DFT results

r²SCAN+rVV10 run on HoOCl (space group R-3m), orbitals: Cl Ho O (remark: 4f moments left out) finished: isolated-layer net areal moment density m/A = 0 μB per nm²
rev-vdW-DF2 run on I2 S1 Tb2 (space group R3̄m, rhombohedral) (remark: 4f moments left out) finished: isolated-layer net areal moment density m/A = 0 μB per nm²